Q: What does DFT (r2SCAN) give for IrPdIn2 [#123]?
A: The nearest-neighbour Ir–In distance is 2.80 Å and the nearest-neighbour Pd–In distance is 2.85 Å.

Q: What does DFT (r2SCAN) give for CdVSbO6 [P-31c]?
A: The E_form is -1.84 eV/atom.